Crystal & System & Theory & Remark & Result \\
\hline
isolated neutral Zr–In atom pair & head-on impact, CM-frame energies, lowest electronic state obtained & scalar-relativistic LDA & not checked against measurements & distance of closest approach (at 1 eV) 2.071 Å; distance of closest approach (at 3 eV) 1.951 Å; distance of closest approach (at 10 eV) 1.743 Å; distance of closest approach (at 30 eV) 1.492 Å; distance of closest approach (at 100 eV) 1.190 Å; distance of closest approach (at 300 eV) 0.932 Å \\
aqueous cleavage of the Si-O bond of Si(OH)-O at a corner of the prism Si6O9, on the edge between its two triangles, whose other corners bear H (a cluster model of SiO2) by H3PO4 & associative pathway, 3 additional explicit waters, etchant concentration 1 mol/L & LC-ωPBE-D3(BJ)/SMD//B3LYP-D4 & this method missed its lab check & Gibbs energy barrier at 25 °C (largest rise from the reactants or any minimum reached first) 82.3 kJ/mol; log10 of the Eyring rate per bond in s⁻¹ (25 °C, 1 mol/L of etchant) -1.6 \\